DFT results

We ran optB86b-vdW on few-layer WS2 (7 layers, AbA BcB CaC AbA BcB CaC AbA stacking order) (stacking notation starts at the bottom, capitals mark anions) (remark: not checked against measurements) and found that its interlayer distance between the facing atomic planes of layers 1 and 2 from the bottom is 3.068 angstrom, its interlayer distance between the facing atomic planes of layers 2 and 3 from the bottom is 3.066 angstrom, its interlayer distance between the facing atomic planes of layers 3 and 4 from the bottom is 3.065 angstrom, its interlayer distance between the facing atomic planes of layers 4 and 5 from the bottom is 3.065 angstrom, its interlayer distance between the facing atomic planes of layers 5 and 6 from the bottom is 3.066 angstrom and its interlayer distance between the facing atomic planes of layers 6 and 7 from the bottom is 3.068 angstrom.
When a 4-layer stack of BN in Ab Bc Ab Bc stacking (stacking notation starts at the bottom, capitals mark anions) is calculated with LDA (remark: not checked against measurements), the interlayer distance between the facing atomic planes of layers 1 and 2 from the bottom is 3.226 angstrom, the interlayer distance between the facing atomic planes of layers 2 and 3 from the bottom is 3.229 angstrom and the interlayer distance between the facing atomic planes of layers 3 and 4 from the bottom is 3.224 angstrom.